Computed values

We ran r²SCAN on a neutral magnesium vacancy defect (site 2 of 3) in monoclinic Mg$_{3}$O$_{8}$Sc$_{2}$Si [Cm] (28-atom supercell) and found that its net spin magnetic moment per cell is 2 Bohr magnetons and its largest atomic spin magnetic moment is 0.744 Bohr magnetons.

When a neutral F vacancy (site 5 of 6) in BaBi2F12 [P-1] (30-atom cell) is calculated with HSE06+D3(BJ), the net spin magnetic moment per cell is 1 Bohr magnetons and the largest atomic spin magnetic moment is 0.223 Bohr magnetons.

We ran r²SCAN on a neutral lithium interstitial defect in monoclinic O$_{4}$STe [Cc] (24-atom supercell) and found that its net spin magnetic moment per cell is 1 Bohr magnetons.

When a neutral Cs vacancy in Cs2PbCl6 [P-3] (27-atom cell) is calculated with PBEsol+D3, the net spin magnetic moment per cell is 0.993 Bohr magnetons and the largest atomic spin magnetic moment is 0.094 Bohr magnetons.

We ran r²SCAN on an antimony substitutional on sulfur (next to 1 In, 2 Mg and 1 Sc) in orthorhombic InMgS$_{4}$Sc [Imma] (substitution level 1/16) (remark: doubtful) and found that its net spin magnetic moment per cell is 0.319 Bohr magnetons and its largest atomic spin magnetic moment is 0.109 Bohr magnetons.

When a manganese substitutional on silicon in X1-lutetium oxyorthosilicate (substitution level 1/4) is calculated with PBEsol, the net spin magnetic moment per cell is 3 Bohr magnetons and the largest atomic spin magnetic moment is 2.252 Bohr magnetons.

We ran r²SCAN on B substituting for Si in Ba3Fe3Si2NbO14 [P321] (1 in 4) (remark: not the ground state) and found that its net spin magnetic moment per cell is 29 Bohr magnetons and its largest atomic spin magnetic moment is 3.858 Bohr magnetons.

We ran SCAN+rVV10 on Pb substituting for Al in Y2InAlN4 [Pm] (1 in 4) and found that its net spin magnetic moment per cell is 0.926 Bohr magnetons and its largest atomic spin magnetic moment is 0.224 Bohr magnetons.